crystal, symmetry, theory, result
CaZrPd2, "P4/mmm, no. 123", HSE, shear modulus (Hill average) 32.48 GPa; Young's modulus (Hill average) 85.86 GPa; elastic constant C11 138.7 GPa; elastic constant C12 69.92 GPa; elastic constant C13 45.42 GPa; elastic constant C33 128.4 GPa
CuHf3N4, "Pm-3m, no. 221", PET-OMAD-S (machine-learned potential), shear modulus (Hill average) 158.0 GPa; Young's modulus (Hill average) 385.8 GPa; elastic constant C11 509.2 GPa; elastic constant C12 90.92 GPa; elastic constant C44 130.8 GPa; Poisson's ratio (Hill average) 0.221
TiVCo2Sb2, "P-4m2, no. 115", MACE-MPA-0 (machine-learned potential), shear modulus (Hill average) 70.50 GPa; Young's modulus (Hill average) 185.2 GPa; elastic constant C11 257.4 GPa; elastic constant C12 128.6 GPa; elastic constant C13 106.1 GPa; elastic constant C33 290.4 GPa
ZrAuGa2, "P4/mmm, no. 123", PET-OMat-S (machine-learned potential), shear modulus (Hill average) 45.65 GPa; Young's modulus (Hill average) 119.9 GPa; elastic constant C11 151.0 GPa; elastic constant C12 95.11 GPa; elastic constant C13 75.29 GPa; elastic constant C33 168.8 GPa
Zn3ScAlS6, "R3m, no. 160", rVV10, shear modulus (Hill average) 20.91 GPa; Young's modulus (Hill average) 56.74 GPa; elastic constant C11 90.83 GPa; elastic constant C12 48.06 GPa; elastic constant C13 53.79 GPa
Cd4HgSeTe4, "R3m, no. 160", Stillinger-Weber (force field), shear modulus (Hill average) 20.21 GPa; Young's modulus (Hill average) 52.66 GPa; elastic constant C11 73.76 GPa; elastic constant C12 31.18 GPa; elastic constant C13 28.57 GPa; elastic constant C33 76.73 GPa
ScIrSn, F-43m, PET-OMAD-S (machine-learned potential), shear modulus (Hill average) 26.76 GPa; Young's modulus (Hill average) 74.77 GPa; elastic constant C11 171.5 GPa; elastic constant C12 96.21 GPa; elastic constant C44 21.24 GPa; Poisson's ratio (Hill average) 0.397
PbCdSTe, "R3m, no. 160", PET-OMAD-S (machine-learned potential), shear modulus (Hill average) 6.19 GPa; Young's modulus (Hill average) 16.82 GPa; elastic constant C11 57.25 GPa; elastic constant C12 47.54 GPa; elastic constant C13 9.28 GPa; elastic constant C33 11.07 GPa